- TiTa₄Mn₅(110) surface (space group P4/mmm, #123), 6.4 Å thick layer: DFT (PBEsol) net moment 0.4 μB per atom
- layered LiRhO₂(112̄0) surface, 6.1 Å thick layer: vdW-DF2 work function 4.7 eV
- Ti3Ni2 (space group P4/mmm), (110) surface, 6.3 Å film: hybrid DFT (HSE06) calculated band gap 0.0 eV
- TiMo2Ge6 (space group C222): PET-OMat-S (machine-learned potential) volume 16 Å³ per atom
- stannite Cu₂ZnSnSe₄, O on the Se site, on 1 of 16 sublattice sites: DFT (PBEsol) substitution energy -0.5 eV
- BaFe₂Se₄ (space group I4/m, #87): vdW-DF-cx (remark: not the ground state; doubtful: it includes the strain energy of another functional's geometry) energy of formation -0.7 eV per atom
- CoNi₄Cu (space group P4/mmm, #123): DFT (r2SCAN) volume 11 Å³ per atom
- Mg₂CdZnSe₄ (space group P3m1, #156): DFT (r2SCAN) mean electron mass 0.16 electron masses
- BaPt2Al2 (space group P4/nmm): hybrid DFT (HSE06) density of states within about 0.2 eV of the Fermi level 0.476 states/eV per atom
- ε-InSe (space group P6̄m2, #187), Cr on the Se site (site 1 of 2), on 1 of 16 sublattice sites: r2SCAN+rVV10 net spin moment of the cell 4 μB, largest spin moment on one atom 4.088 μB
- ZnMnSiO₅ (space group P1̄, #2), Re on the Mn site (site 1 of 2), on 1 of 4 sublattice sites: r2SCAN+rVV10 (remark: not the ground state; doubtful: it includes the strain energy of another functional's geometry) substitution energy 1.4 eV
- Hf2ZrTiTe8, sheet: DFT (PBEsol) density of states within about 0.4 eV of the Fermi level 0.366 states/eV per atom